When Na2Mn(SO4)F2 (space group C2/c, monoclinic) is calculated with r²SCAN, the ΔEf is -2.22 eV/atom.

We ran r2SCAN+rVV10 on Ga4B9N9Se4 (space group P3m1, trigonal) and found that its ΔEf is -1.18 eV/atom.

We ran GGA-PBE on GdNbN2 (space group P63/mmc, hexagonal) and found that its ΔEf is -1.36 eV/atom.

When Cr3Be (space group Pm-3n) is calculated with GGA-PBE, the ΔEf is -0.03 eV/atom.

We ran r²SCAN on TlSn2F5 (space group P3, trigonal) and found that its ΔEf is -2.30 eV/atom.

We ran r2SCANh on Li2ZnO2 (space group I-42d, tetragonal) and found that its ΔEf is -1.78 eV/atom.

We ran r²SCAN on La2Al2Si3 (space group R-3m, rhombohedral) and found that its ΔEf is -0.51 eV/atom.

When BaMn4As3 (space group P4/mmm, tetragonal) is calculated with r²SCAN, the ΔEf is -0.72 eV/atom.